Compound; System; Method; Wiberg bond index of the Ti–O bond to the leaving group; IAO charge on the central Ti atom [e]; Charge of the departing O atom in the intrinsic atomic orbital basis [e]; Wiberg bond index of the newly formed Ti–F bond
the second intermediate in the aqueous cleavage of the Ti-O bond of Ti(OH)3-OTi(OH)3 (a cluster model of TiO2) by HF; "no further explicit waters, etchant at 1 mol/L, a path on which the metal first binds the new group; at this point: with the bond whole and a new group other than water on the metal"; ωB97M-V/SMD//B3LYP-D4; 0.25; 1.56; -0.78; 0.70